* Sn₂Ge₅C [Cmm2], -0.8% biaxial strain parallel to (100): DFT (PBEsol) volume 22 Å³ per atom
* Cd₂MgHg₂ZnS₆ [Cm], -2% biaxial strain parallel to (001): DFT (PBEsol) energy relative to the unstrained cell 4.566 meV/atom, mean in-plane stress, positive in tension -1.563 GPa
* In₂Ga₅P₇ [R3m]: r2SCAN meta-GGA formation energy -0.5 eV per atom
* La₂FeZnO₆ [R-3], under 15 GPa pressure: r2SCAN meta-GGA density of states within about 0.2 eV of the Fermi level 0.128 states/eV per atom, spin polarisation near the Fermi level 99.72 %, largest spin moment on one atom 3.375 μB